Simulation summary

methylated amorphous SiO2 (a model of SiOCH), with 2.8 Si-CH3 and 1.4 OH per nm², 1,3-dimethylimidazol-2-ylidene adsorbed, 1.45 nm² cell; transition-state theory on optB88-vdW//r2SCAN+rVV10 (remark: not checked against measurements; one patch of a glass that a learned potential made; the slab may have a lower form); Arrhenius activation energy of molecular desorption at 250 °C 1.31 eV; log10 of the first-order rate constant for molecular desorption in s⁻¹ at 150 °C 1.7; log10 of the first-order rate constant for molecular desorption in s⁻¹ at 250 °C 4.7; log10 of the first-order rate constant for molecular desorption in s⁻¹ at 350 °C 6.7; log10 of the first-order rate constant for molecular desorption in s⁻¹ at 450 °C 8.1